crystal & system & theory & remark & doping-induced valence band edge shift (aligned at the host cores) [eV] & Bloch spectral weight of the VB edge [%] & VBM weight on Ge [%] & conduction-band shift ΔEc relative to the undoped crystal, aligned at the host cores [eV] & unfolded weight at the conduction band edge Ec [%] & Ge share of the CB edge [%] \\
\hline
F-43m GaSb containing 5.5×10²⁰ cm⁻³ of Ge_Ga defects (3.12% of Ga sites) & periodically arranged neutral impurities, cell dimensions from r2SCAN+rVV10 for the undoped crystal, no spin-orbit interaction & DFT (r2SCAN) & not checked against measurements & -0.035 & 100 & 0.6 & -0.097 & 97 & 5.3 \\